When C$_{7}$H$_{6}$N$_{4}$Te (P$\bar{1}$, No. 2) is calculated with DFT (LDA) (remark: doubtful), the hole mass (harmonic mean over directions) is 2.753 m_e.
When barium silver bismuth telluride (BaAgBiTe$_{3}$) (P2$_{1}$/m, No. 11) is calculated with DFT-PBEsol, the hole mass (harmonic mean over directions) is 0.881 m_e.
When BaAgPTe4 (I-4) is calculated with mBJ, the hole mass (harmonic mean over directions) is 0.656 m_e and the median energy of the optical transitions is 4.160 eV.
We ran rVV10 on C$_{14}$H$_{4}$Br$_{10}$ (P$\bar{1}$, No. 2) (under 2 GPa) and found that its hole mass (harmonic mean over directions) is 2.398 m_e.
When CdAuF5 (P-1) is calculated with hybrid DFT (HSE06) (remark: doubtful), the hole mass (harmonic mean over directions) is 2.050 m_e.
When Na2SeS (P63mc) (-1.6% biaxial strain in the (10-10) plane) is calculated with DFT-PBEsol (remark: doubtful), the hole mass (harmonic mean over directions) is 0.613 m_e.
We ran DFT (r2SCAN) on C$_{10}$H$_{8}$Cl$_{2}$CuI$_{2}$N$_{2}$ (P$\bar{1}$, No. 2) and found that its hole mass (harmonic mean over directions) is 1.934 m_e and its largest spin moment on one atom is 0.597 μB.
We ran DFT (r2SCAN) on Al3In2N5 (Immm) (on the lattice of Sc3In2N5) and found that its hole mass (harmonic mean over directions) is 0.638 m_e.